Calculated properties

According to PBE+U, GdFe4As12 (Im-3) has a magnetic moment of 0.36 μ_B/atom.
According to LAK, EuIn2Al2 (Imm2) has a maximum local spin moment of 6.483 Bohr magnetons.
At the PBE+U level, EuPrPt8C2 (P6/mmm) shows an E_f of -0.25 eV per atom.
At the GFN1-xTB (tight binding) level, ordered AlP0.4As0.6 (R3m) shows a GH of 31.98 GPa, a Young's modulus E in the Hill approximation of 82.99 GPa, a C11 of 119.1 GPa, a C12 of 47.52 GPa, a C13 of 38.58 GPa and a C33 of 126.7 GPa.
According to DFT-PBE, Ta2WTiO8 (Pm) (on the lattice of V2WTiO8) has an average nearest-neighbor distance of 1.947 angstrom and an average distance from the Ta site to its 6 nearest neighbors of 2.002 angstrom.
According to rev-vdW-DF2, ordered W0.5Mo0.5Te2 (P-6m2) has a volume of 25.4 Å³/atom.
According to DFT-PBE, hexagonal Ni2In (P63/mmc) (at 16 GPa) has an a-axis lattice constant of 4.194 angstrom, a unit-cell edge length c of 5.074 angstrom, a ρ_calc of 9.977 g/cc, an average nearest-neighbor distance of 2.460 angstrom, a shortest In nearest-neighbour distance of 2.421 angstrom and a longest In–neighbour distance in the first coordination sphere of 2.734 angstrom. Experiment gives Ni2In (β, Ni2In type, P63/mmc) at ambient pressure a = 4.179, c = 5.131 Å.
According to RPBE, MgZn2Se3 (Imm2) (+3% uniaxial strain along [001]) has a volume of 25.8 Å³/atom.